DFT results

compound, space group, system, method, result
CaZrNi₂Sb₂, "R3m, rhombohedral", -, SevenNet-l3i5 (machine-learned potential), C44 39.97 GPa; νH 0.324; isotropic aggregate VP 4.463 km s⁻¹; transverse wave speed cT in a polycrystalline solid 2.278 km s⁻¹; Debye temperature from elastic constants 276.9 K
Mg3Ir2RhIn3, P-62m, "(10-10) surface, 13.2 Å film", SevenNet-0 (machine-learned potential), γ_surf 1.1 J m-2